DFT results

Cu3Sn (#59), under an applied pressure of 6 GPa; PBE; longest distance from Sn to its first shell of neighbours: 2.752 Å; change in volume: -4.847 %
ordered Sn0.625Si0.375 (#1); PBEsol; longest distance from Sn to its first shell of neighbours: 3.108 Å
SnSi5Ge5C (#6), uniaxially strained by +2% along [100]; PBEsol; longest distance from Sn to its first shell of neighbours: 2.224 Å; mean transverse strain: -0.500 %
ordered Sn0.3125Ge0.0625Si0.625 (#3), -1% (100) biaxial strain; r2SCAN; longest distance from Sn to its first shell of neighbours: 2.709 Å; strain normal to the (100) plane: 0.802 %
Sn3SeO6 (#2), -0.8% (001) biaxial strain; rev-vdW-DF2; longest distance from Sn to its first shell of neighbours: 2.747 Å; strain normal to the (001) plane: 0.845 %
ordered Sn0.5Si0.5O2 (#12), -2% (100) biaxial strain; PBEsol; longest distance from Sn to its first shell of neighbours: 1.937 Å; strain normal to the (100) plane: 1.316 %
ordered Sn0.1Ge0.8Si0.1 (#8), +1.5% (001) biaxial strain; PBEsol; longest distance from Sn to its first shell of neighbours: 2.654 Å; strain normal to the (001) plane: -0.962 %
Sn2Ge2SeSTe2 (#6), -3% (001) biaxial strain; rev-vdW-DF2; longest distance from Sn to its first shell of neighbours: 2.927 Å; strain normal to the (001) plane: 1.300 %